We ran r2SCAN meta-GGA on hexagonal Pd₂Ni₃La in P6/mmm, #191 and found that its real part ε_1 of the complex permittivity for 633 nm light is -2.8 and its imaginary permittivity ε″ at 633 nm is 22.

We ran r2SCAN meta-GGA on Sc2ZrNiCu2Ga3 in Amm2 and found that its real part ε_1 of the complex permittivity for 633 nm light is 4.5 and its imaginary permittivity ε″ at 633 nm is 23.

We ran r2SCAN+rVV10 on monoclinic CaSb₃ in C2/m, #12 and found that its real part ε_1 of the complex permittivity for 633 nm light is 16 and its imaginary permittivity ε″ at 633 nm is 26.

When cubic inverse perovskite SnBa₃N is calculated with r2SCAN+rVV10, the real part ε_1 of the complex permittivity for 633 nm light is 6.1 and the imaginary permittivity ε″ at 633 nm is 6.5.

When orthorhombic AlZn₂AuLa in Imm2, #44 is calculated with r2SCAN meta-GGA, the real part ε_1 of the complex permittivity for 633 nm light is -5.0 and the imaginary permittivity ε″ at 633 nm is 15.

When hexagonal Hf₄AlN₃ in P6₃/mmc, #194 is calculated with r2SCAN meta-GGA, the real part ε_1 of the complex permittivity for 633 nm light is -2.7 and the imaginary permittivity ε″ at 633 nm is 29.

We ran r2SCAN meta-GGA on Au3In in P63/mmc and found that its real part ε_1 of the complex permittivity for 633 nm light is -7.4 and its imaginary permittivity ε″ at 633 nm is 11.

We ran r2SCAN meta-GGA on tetragonal Ag₄Mg₄La₅ in I4/m, #87 and found that its real part ε_1 of the complex permittivity for 633 nm light is -9.1 and its imaginary permittivity ε″ at 633 nm is 17.